Simulation summary

r2SCAN+rVV10 shifted to the HSE06 gap predicts that Ba2Cd2As2O in P63/mmc has a refractive index at 589 nm (E ⊥ c) of 3.67 and a c-axis refractive index at 589 nm of 2.96. r2SCAN+rVV10 shifted to the HSE06 gap gives RbLaMgCl6 in P-31c a refractive index at 589 nm (E ⊥ c) of 1.65 and a c-axis refractive index at 589 nm of 1.62. r2SCAN+rVV10 shifted to the HSE06 gap gives Cu2HfSe3 in P21/m a refractive index along the b axis at 589 nm of 2.86, a n(589 nm) at 37° from the a axis of 3.08 and a n (λ = 589 nm, E at 49° to c) of 3.66. r2SCAN+rVV10 shifted to the HSE06 gap predicts that TlTaBr6 in C2/c has a refractive index along the b axis at 589 nm of 2.46, a n (λ = 589 nm, E at 16° to c) of 2.52 and a n(589 nm) at 19° from the a axis of 2.57. r2SCAN shifted to the HSE06 gap gives Ba2Ag2SeSF2 in P4mm a refractive index at 589 nm (E ⊥ c) of 2.41 and a c-axis refractive index at 589 nm of 2.33. r2SCAN shifted to the HSE06 gap + SOC predicts that K2Pb2Te2Se in C2/m has a refractive index at 589 nm normal to the ab plane of 2.66, a refractive index along the b axis at 589 nm of 3.04 and a n_a(589 nm) of 3.16. r2SCAN shifted to the HSE06 gap predicts that GeAs2O4 in P21/c has a n (λ = 589 nm, E at 41° to c) of 2.02, a refractive index along the b axis at 589 nm of 2.04 and a n(589 nm) at 21° from the a axis of 2.09. r2SCAN+rVV10 shifted to the HSE06 gap predicts that C6H18CaN2O7 in C2/c has a n (λ = 589 nm, E at 53° to c) of 1.51, a refractive index along the b axis at 589 nm of 1.57 and a n(589 nm) at 33° from the a axis of 1.62. r2SCAN+U shifted to the HSE06 gap gives Na2LaCeTi4O12 in C2 an index of refraction at 589 nm approximately perpendicular to the bc-plane of 2.35, a n (λ = 589 nm, E at 4° to c) of 2.36 and a refractive index along the b axis at 589 nm of 2.36. r2SCAN shifted to the HSE06 gap + SOC predicts that LaAcO2Te in I4mm has a refractive index at 589 nm (E ⊥ c) of 2.64 and a c-axis refractive index at 589 nm of 2.44. r2SCAN shifted to the HSE06 gap gives Li3CuAl2O6 in C2/m a refractive index at 589 nm normal to the ab plane of 1.94, a refractive index along the b axis at 589 nm of 2.15 and a n_a(589 nm) of 2.16. r2SCAN+rVV10 shifted to the HSE06 gap gives LaYS3 in Pnma a n_a(589 nm) of 2.61, a refractive index along the b axis at 589 nm of 2.52 and a c-axis refractive index at 589 nm of 2.55. r2SCAN+U shifted to the HSE06 gap predicts that LiY2CrO6 in P21/c has a n(589 nm) at 26° from the a axis of 2.65, a n (λ = 589 nm, E at 60° to c) of 2.95 and a refractive index along the b axis at 589 nm of 2.96. r2SCAN+U+rVV10 shifted to the HSE06 gap gives LiCoCl3 in P21/m a n (λ = 589 nm, E at 4° to c) of 1.73, a refractive index along the b axis at 589 nm of 1.74 and an index of refraction at 589 nm approximately perpendicular to the bc-plane of 1.75. r2SCAN shifted to the HSE06 gap gives SrSeO4 in Cmcm a n_a(589 nm) of 1.67, a refractive index along the b axis at 589 nm of 1.71 and a c-axis refractive index at 589 nm of 1.66. r2SCAN+U shifted to the HSE06 gap gives CoGe2F6 in C2/c a n (λ = 589 nm, E at 13° to c) of 1.65, a refractive index along the b axis at 589 nm of 1.67 and a n(589 nm) at 28° from the a axis of 1.71. r2SCAN+rVV10 shifted to the HSE06 gap gives CsNpBr4 in Cmcm a n_a(589 nm) of 1.77, a refractive index along the b axis at 589 nm of 1.79 and a c-axis refractive index at 589 nm of 1.79. r2SCAN+rVV10 shifted to the HSE06 gap gives KLa2CuSe4 in Cmcm a n_a(589 nm) of 2.69, a refractive index along the b axis at 589 nm of 2.61 and a c-axis refractive index at 589 nm of 2.76. r2SCAN+U shifted to the HSE06 gap gives Li2Mn3O7 in P-1 a n(589 nm) at 36° from the a axis of 2.13, a n (λ = 589 nm, E at 43° to c) of 2.46 and a n (λ = 589 nm, E at 47° to c) of 2.48. r2SCAN shifted to the HSE06 gap predicts that K2Te2O5 in P21/c has a n(589 nm) at 23° from the a axis of 1.88, a refractive index along the b axis at 589 nm of 1.91 and a n (λ = 589 nm, E at 27° to c) of 1.97. r2SCAN+rVV10 shifted to the HSE06 gap gives ordered Rb2.5Li0.5Sb in P63/mmc a refractive index at 589 nm (E ⊥ c) of 2.96 and a c-axis refractive index at 589 nm of 3.64. r2SCAN shifted to the HSE06 gap + SOC gives Zn3I2Cl4 in P-4m2 a refractive index at 589 nm (E ⊥ c) of 1.97 and a c-axis refractive index at 589 nm of 1.98. r2SCAN shifted to the HSE06 gap gives DySCl in P21/c an index of refraction for 589 nm light polarized perpendicular to the bc-plane of 2.12, a refractive index along the b axis at 589 nm of 2.28 and a c-axis refractive index at 589 nm of 2.29. r2SCAN+rVV10 shifted to the HSE06 gap predicts that Rb2Zn2SnTe4 in C2/m has a refractive index at 589 nm nearly normal to the ab plane of 3.03, a n(589 nm) at 6° from the a axis of 3.31 and a refractive index along the b axis at 589 nm of 3.35. r2SCAN+rVV10 shifted to the HSE06 gap gives Pd(SO4)2 in C2/m a refractive index along the b axis at 589 nm of 1.74, a n(589 nm) at 30° from the a axis of 2.43 and a n (λ = 589 nm, E at 41° to c) of 2.65. r2SCAN shifted to the HSE06 gap gives ordered Mg0.5Zn0.5O in Pna21 a n_a(589 nm) of 1.80, a refractive index along the b axis at 589 nm of 1.80 and a c-axis refractive index at 589 nm of 1.81. r2SCAN+rVV10 shifted to the HSE06 gap predicts that In2S3 in P61 has a refractive index at 589 nm (E ⊥ c) of 2.52 and a c-axis refractive index at 589 nm of 2.47. In experiments on In2S3 (γ, P-3m1), the refractive index is 2.84 (300 K, Sb-doped). r2SCAN+U+rVV10 shifted to the HSE06 gap gives MnSn3Br8 in R-3m a refractive index at 589 nm (E ⊥ c) of 2.40 and a c-axis refractive index at 589 nm of 2.28. r2SCAN+rVV10 shifted to the HSE06 gap predicts that PbPdBr6 in C2/c has a n(589 nm) at 12° from the a axis of 3.90, a n (λ = 589 nm, E at 14° to c) of 3.71 and a refractive index along the b axis at 589 nm of 4.30. r2SCAN shifted to the HSE06 gap gives Li6HfTi2N6 in P-3 a refractive index at 589 nm (E ⊥ c) of 3.01 and a c-axis refractive index at 589 nm of 2.45. r2SCAN+U shifted to the HSE06 gap gives LaZnFe2O6 in Pm a n (λ = 589 nm, E at 45° to c) of 1.63, a n(589 nm) at 42° from the a axis of 2.51 and a refractive index along the b axis at 589 nm of 2.54. r2SCAN+rVV10 shifted to the HSE06 gap gives Rb2AgSrCl5 in Cmc21 a n_a(589 nm) of 1.71, a refractive index along the b axis at 589 nm of 1.69 and a c-axis refractive index at 589 nm of 1.69.